Computed values

TlCu2MnS4 (I-42m) was studied in r²SCAN, where its unscreened free-carrier plasma energy ħω_p equals 2.38 eV, its minimum unscreened ħω_p over polarizations equals 2.25 eV, its position of the lowest plasmon resonance equals 15.92 eV, its fraction of incident sunlight absorbed by an opaque specimen equals 71 %, its T_lum (film thickness 10 nm) equals 59 % and its energy width ΔE of the hyperbolic window equals 0.00 eV.
Within r2SCAN+rVV10, Ba3La3YTe8 (R-3m) is found to have an unscreened free-carrier plasma energy ħω_p of 2.57 eV, a position of the lowest plasmon resonance of 1.05 eV, a photon-energy span of the clear window above the plasmon of 0.32 eV, a fraction of incident sunlight absorbed by an opaque specimen of 76 %, a T_lum (film thickness 10 nm) of 86 % and an energy width ΔE of the hyperbolic window of 0.00 eV.
Within r2SCAN+rVV10, Sr2CaPt (Cmcm) is found to have an unscreened free-carrier plasma energy ħω_p of 2.16 eV, a minimum unscreened ħω_p over polarizations of 1.72 eV, a position of the lowest plasmon resonance of 5.76 eV, a plasmonic FOM (−Re ε/Im ε) at 633 nm of 0.68, a fraction of incident sunlight absorbed by an opaque specimen of 40 % and a T_lum (film thickness 10 nm) of 51 %.
Within r²SCAN, Ta2VSb (Ama2) is found to have an unscreened free-carrier plasma energy ħω_p of 2.17 eV, a position of the lowest plasmon resonance of 20.49 eV, a fraction of incident sunlight absorbed by an opaque specimen of 41 %, a T_lum (film thickness 10 nm) of 16 %, an energy width ΔE of the hyperbolic window of 0.00 eV and a ⟨ε_2^inter⟩ (800–2500 nm) of 44.
Within r²SCAN, Hf2TiNiCu2Al3 (Amm2) is found to have an unscreened free-carrier plasma energy ħω_p of 2.53 eV, a minimum unscreened ħω_p over polarizations of 1.69 eV, a position of the lowest plasmon resonance of 16.54 eV, a fraction of incident sunlight absorbed by an opaque specimen of 43 %, a T_lum (film thickness 10 nm) of 22 % and an energy width ΔE of the hyperbolic window of 0.00 eV.
Ti2Ta3B6 (Cmmm) was studied in r²SCAN, where its unscreened free-carrier plasma energy ħω_p equals 3.65 eV, its minimum unscreened ħω_p over polarizations equals 2.95 eV, its position of the lowest plasmon resonance equals 22.85 eV, its fraction of incident sunlight absorbed by an opaque specimen equals 44 %, its T_lum (film thickness 10 nm) equals 22 % and its energy width ΔE of the hyperbolic window equals 0.00 eV.
Sr8Pt2In (C2/m) was studied in r²SCAN, where its unscreened free-carrier plasma energy ħω_p equals 2.12 eV, its minimum unscreened ħω_p over polarizations equals 1.93 eV, its position of the lowest plasmon resonance equals 8.76 eV, its plasmonic FOM (−Re ε/Im ε) at 633 nm equals 0.59, its fraction of incident sunlight absorbed by an opaque specimen equals 44 % and its T_lum (film thickness 10 nm) equals 46 %.
Within r²SCAN, PtCu4Ga (P-3m1) is found to have an unscreened free-carrier plasma energy ħω_p of 7.28 eV, a minimum unscreened ħω_p over polarizations of 7.08 eV, a position of the lowest plasmon resonance of 14.25 eV, a plasmonic FOM (−Re ε/Im ε) at 633 nm of 1.2, a fraction of incident sunlight absorbed by an opaque specimen of 28 % and a T_lum (film thickness 10 nm) of 40 %.
Within r²SCAN, LaNbPO (P4/nmm) is found to have an unscreened free-carrier plasma energy ħω_p of 3.14 eV, a minimum unscreened ħω_p over polarizations of 0.59 eV, a position of the lowest plasmon resonance of 15.36 eV, a fraction of incident sunlight absorbed by an opaque specimen of 62 %, a T_lum (film thickness 10 nm) of 39 % and an energy width ΔE of the hyperbolic window of 0.48 eV.
BaPt2GeSi (P4/nmm) was studied in r²SCAN, where its unscreened free-carrier plasma energy ħω_p equals 4.51 eV, its minimum unscreened ħω_p over polarizations equals 2.50 eV, its position of the lowest plasmon resonance equals 12.72 eV, its plasmonic FOM (−Re ε/Im ε) at 633 nm equals 0.54, its fraction of incident sunlight absorbed by an opaque specimen equals 37 % and its T_lum (film thickness 10 nm) equals 32 %.
La2Ir2Au (Immm) was studied in r²SCAN, where its unscreened free-carrier plasma energy ħω_p equals 3.73 eV, its minimum unscreened ħω_p over polarizations equals 3.37 eV, its position of the lowest plasmon resonance equals 12.69 eV, its fraction of incident sunlight absorbed by an opaque specimen equals 48 %, its T_lum (film thickness 10 nm) equals 28 % and its energy width ΔE of the hyperbolic window equals 0.00 eV.
YCu3Zn2 (Cmmm) was studied in r²SCAN, where its unscreened free-carrier plasma energy ħω_p equals 6.02 eV, its minimum unscreened ħω_p over polarizations equals 5.56 eV, its position of the lowest plasmon resonance equals 12.86 eV, its plasmonic FOM (−Re ε/Im ε) at 633 nm equals 1.8, its fraction of incident sunlight absorbed by an opaque specimen equals 27 % and its T_lum (film thickness 10 nm) equals 49 %.
Within r²SCAN, Ca2MgAu7 (P-4m2) is found to have an unscreened free-carrier plasma energy ħω_p of 4.85 eV, a minimum unscreened ħω_p over polarizations of 4.66 eV, a position of the lowest plasmon resonance of 8.49 eV, a plasmonic FOM (−Re ε/Im ε) at 633 nm of 0.64, a fraction of incident sunlight absorbed by an opaque specimen of 35 % and a T_lum (film thickness 10 nm) of 42 %.
BaHf4S8 (R-3m) was studied in r2SCAN+rVV10, where its unscreened free-carrier plasma energy ħω_p equals 2.91 eV, its minimum unscreened ħω_p over polarizations equals 0.74 eV, its position of the lowest plasmon resonance equals 1.49 eV, its photon-energy span of the clear window above the plasmon equals 1.12 eV, its fraction of incident sunlight absorbed by an opaque specimen equals 66 % and its T_lum (film thickness 10 nm) equals 90 %.
Within r²SCAN, Mg2Pd2Pt4P (I4/mmm) is found to have an unscreened free-carrier plasma energy ħω_p of 3.96 eV, a minimum unscreened ħω_p over polarizations of 3.88 eV, a position of the lowest plasmon resonance of 16.74 eV, a plasmonic FOM (−Re ε/Im ε) at 633 nm of 0.29, a fraction of incident sunlight absorbed by an opaque specimen of 40 % and a T_lum (film thickness 10 nm) of 29 %.
Within r2SCAN+U, Sr4MgFe3O12 (Im-3m) is found to have an unscreened free-carrier plasma energy ħω_p of 2.79 eV, a fraction of incident sunlight absorbed by an opaque specimen of 67 %, a T_lum (film thickness 10 nm) of 57 % and a ⟨ε_2^inter⟩ (800–2500 nm) of 5.1.
Y6Au5Sn (Cmmm) was studied in r²SCAN, where its unscreened free-carrier plasma energy ħω_p equals 3.61 eV, its minimum unscreened ħω_p over polarizations equals 3.31 eV, its position of the lowest plasmon resonance equals 11.99 eV, its plasmonic FOM (−Re ε/Im ε) at 633 nm equals 0.09, its fraction of incident sunlight absorbed by an opaque specimen equals 43 % and its T_lum (film thickness 10 nm) equals 36 %.
Ba2PdCu (R3m) was studied in r2SCAN+rVV10, where its unscreened free-carrier plasma energy ħω_p equals 3.37 eV, its minimum unscreened ħω_p over polarizations equals 3.10 eV, its position of the lowest plasmon resonance equals 6.04 eV, its plasmonic FOM (−Re ε/Im ε) at 633 nm equals 0.09, its fraction of incident sunlight absorbed by an opaque specimen equals 53 % and its T_lum (film thickness 10 nm) equals 46 %.
Y2PtGe3 (Fmmm) was studied in r²SCAN, where its unscreened free-carrier plasma energy ħω_p equals 3.36 eV, its minimum unscreened ħω_p over polarizations equals 2.89 eV, its position of the lowest plasmon resonance equals 14.47 eV, its fraction of incident sunlight absorbed by an opaque specimen equals 50 %, its T_lum (film thickness 10 nm) equals 22 % and its energy width ΔE of the hyperbolic window equals 0.00 eV.
Within r²SCAN, Na2HgPb (F-43m) is found to have an unscreened free-carrier plasma energy ħω_p of 3.34 eV, a position of the lowest plasmon resonance of 9.41 eV, a fraction of incident sunlight absorbed by an opaque specimen of 43 %, a T_lum (film thickness 10 nm) of 13 % and a ⟨ε_2^inter⟩ (800–2500 nm) of 21.
Within r²SCAN, ScPdGe (P-6m2) is found to have an unscreened free-carrier plasma energy ħω_p of 4.77 eV, a minimum unscreened ħω_p over polarizations of 3.73 eV, a position of the lowest plasmon resonance of 11.06 eV, a fraction of incident sunlight absorbed by an opaque specimen of 45 %, a T_lum (film thickness 10 nm) of 28 % and an energy width ΔE of the hyperbolic window of 0.10 eV.
Within r²SCAN, PdAgZn4 (F-43m) is found to have an unscreened free-carrier plasma energy ħω_p of 6.34 eV, a position of the lowest plasmon resonance of 11.05 eV, a plasmonic FOM (−Re ε/Im ε) at 633 nm of 0.09, a fraction of incident sunlight absorbed by an opaque specimen of 35 %, a T_lum (film thickness 10 nm) of 20 % and a ⟨ε_2^inter⟩ (800–2500 nm) of 30.
Ni12SiSb3 (P4/mmm) was studied in r²SCAN, where its unscreened free-carrier plasma energy ħω_p equals 3.20 eV, its minimum unscreened ħω_p over polarizations equals 2.72 eV, its position of the lowest plasmon resonance equals 17.47 eV, its plasmonic FOM (−Re ε/Im ε) at 633 nm equals 0.50, its fraction of incident sunlight absorbed by an opaque specimen equals 39 % and its T_lum (film thickness 10 nm) equals 26 %.
Ta7W (R-3m) was studied in r²SCAN, where its unscreened free-carrier plasma energy ħω_p equals 7.65 eV, its position of the lowest plasmon resonance equals 22.54 eV, its plasmonic FOM (−Re ε/Im ε) at 633 nm equals 0.16, its fraction of incident sunlight absorbed by an opaque specimen equals 34 %, its T_lum (film thickness 10 nm) equals 36 % and its energy width ΔE of the hyperbolic window equals 0.00 eV.
MnFe2SnN (P4/mmm) was studied in r²SCAN, where its unscreened free-carrier plasma energy ħω_p equals 3.76 eV, its minimum unscreened ħω_p over polarizations equals 3.45 eV, its position of the lowest plasmon resonance equals 15.34 eV, its fraction of incident sunlight absorbed by an opaque specimen equals 46 %, its T_lum (film thickness 10 nm) equals 23 % and its energy width ΔE of the hyperbolic window equals 0.00 eV.
LaCu2GaAl (P4/nmm) was studied in r²SCAN, where its unscreened free-carrier plasma energy ħω_p equals 4.80 eV, its minimum unscreened ħω_p over polarizations equals 4.04 eV, its position of the lowest plasmon resonance equals 13.23 eV, its plasmonic FOM (−Re ε/Im ε) at 633 nm equals 0.39, its fraction of incident sunlight absorbed by an opaque specimen equals 36 % and its T_lum (film thickness 10 nm) equals 33 %.
HoZn2 (Imma) was studied in r²SCAN, where its unscreened free-carrier plasma energy ħω_p equals 4.29 eV, its minimum unscreened ħω_p over polarizations equals 3.88 eV, its position of the lowest plasmon resonance equals 13.45 eV, its plasmonic FOM (−Re ε/Im ε) at 633 nm equals 0.54, its fraction of incident sunlight absorbed by an opaque specimen equals 38 % and its T_lum (film thickness 10 nm) equals 38 %.
Pd5Ag4Au (P4/mmm) was studied in r²SCAN, where its unscreened free-carrier plasma energy ħω_p equals 6.71 eV, its minimum unscreened ħω_p over polarizations equals 6.10 eV, its position of the lowest plasmon resonance equals 22.43 eV, its plasmonic FOM (−Re ε/Im ε) at 633 nm equals 0.45, its fraction of incident sunlight absorbed by an opaque specimen equals 35 % and its T_lum (film thickness 10 nm) equals 32 %.
LaAg6Sn6 (Immm) was studied in r²SCAN, where its unscreened free-carrier plasma energy ħω_p equals 4.77 eV, its minimum unscreened ħω_p over polarizations equals 4.23 eV, its position of the lowest plasmon resonance equals 11.85 eV, its plasmonic FOM (−Re ε/Im ε) at 633 nm equals 0.50, its fraction of incident sunlight absorbed by an opaque specimen equals 30 % and its T_lum (film thickness 10 nm) equals 20 %.
Within r²SCAN, YZrPt (Pnma) is found to have an unscreened free-carrier plasma energy ħω_p of 2.70 eV, a minimum unscreened ħω_p over polarizations of 2.35 eV, a position of the lowest plasmon resonance of 13.55 eV, a fraction of incident sunlight absorbed by an opaque specimen of 49 %, a T_lum (film thickness 10 nm) of 30 % and an energy width ΔE of the hyperbolic window of 0.00 eV.
Within r²SCAN, MgPd9Bi2 (P4/mmm) is found to have an unscreened free-carrier plasma energy ħω_p of 2.28 eV, a minimum unscreened ħω_p over polarizations of 2.23 eV, a plasmonic FOM (−Re ε/Im ε) at 633 nm of 0.09, a fraction of incident sunlight absorbed by an opaque specimen of 36 %, a T_lum (film thickness 10 nm) of 13 % and an energy width ΔE of the hyperbolic window of 0.00 eV.
Ni5P4 (P63mc) was studied in r²SCAN, where its unscreened free-carrier plasma energy ħω_p equals 2.43 eV, its minimum unscreened ħω_p over polarizations equals 2.21 eV, its fraction of incident sunlight absorbed by an opaque specimen equals 46 %, its T_lum (film thickness 10 nm) equals 24 % and its ⟨ε_2^inter⟩ (800–2500 nm) equals 33.